Calculated properties

We ran HSE06 on triclinic CaAsSe3 in P1, No. 1 and found that its computed least direct gap is 1.82 eV and its computed band gap with spin-orbit coupling is 1.62 eV.

When orthorhombic Ca2AgUS5 in Cmc2_1, No. 36 is calculated with r2SCAN, the computed least direct gap is 0.93 eV and the computed band gap with spin-orbit coupling is 0.75 eV.

When tetragonal Rb2PaI2Br4 in I4/mmm, No. 139 is calculated with HSE06, the computed least direct gap is 3.32 eV.

We ran r2SCAN+rVV10 on orthorhombic CdCl2·H2O in Cmcm, No. 63 and found that its computed least direct gap is 3.94 eV.

When PtSe2 in R-3m is calculated with GW (G₀W₀@HSE06), the computed least direct gap is 1.23 eV, the quasiparticle weight at valence top is 0.77, the quasiparticle weight at conduction bottom is 0.78 and the computed least direct gap with spin-orbit coupling is 1.21 eV.

When monoclinic Li2Ni3F8 in C2/m, No. 12 is calculated with HSE06, the computed least direct gap is 6.08 eV.

When KSrBO3 in P63/mmc is calculated with HSE06, the computed least direct gap is 4.54 eV and the computed band gap with spin-orbit coupling is 4.54 eV.

When orthorhombic BSe in Fmm2, No. 42 is calculated with HSE06, the computed least direct gap is 3.97 eV and the computed band gap with spin-orbit coupling is 2.68 eV.